First-principles data

crystal; symmetry; case; functional; remark; result
zinc-blende GaAs; -; Mn-for-Ga substitution (Mn_{Ga}), charge 0, spin 2, about C3v symmetry, nucleus: As with 4 Ga at 2.45 to 2.46 Å, 6.2 Å from the atom with the most spin, mean of 3 alike; HSE06; -; "arsenic-75 quadrupolar coupling constant CQ 7.62 MHz; quadrupole asymmetry parameter 0.10; local spin population from Voronoi analysis -0.025 electrons; Np↑ − Np↓ in the atom's PAW sphere -0.016 electrons"
hexagonal GaN; -; Cd-As pair (Cd_{Ga}–As_{N}), charge 0, spin 1/2, about Cs symmetry, nucleus: As with 3 Ga at 2.27 to 2.28 Å and 1 Cd at 2.47 Å, part of the defect and with the most spin; PBEsol on HSE06 geometries; -; "arsenic-75 quadrupolar coupling constant CQ 188 MHz; local spin population from Voronoi analysis 0.404 electrons"
C; Fd-3m; As on C's site next to Be on C's site, charge 0, spin 1/2, about C3v symmetry, nucleus: As with 3 C at 1.80 Å and 1 Be at 1.89 Å, part of the defect and with the most spin; PBEsol on HSE06 geometries; -; "arsenic-75 quadrupolar coupling constant CQ -77.5 MHz; local spin population from Voronoi analysis 0.199 electrons"
diamond cubic Si; Fd-3m; As on Si's site next to S on Si's site, charge 0, spin 1/2, about Cs symmetry, nucleus: As with 3 Si at 2.37 Å, part of the defect, 4.01 Å from the atom with the most spin; r2SCAN on HSE06 geometries; the cell is far too small for this state; "arsenic-75 quadrupolar coupling constant CQ -101 MHz; local spin population from Voronoi analysis 0.007 electrons"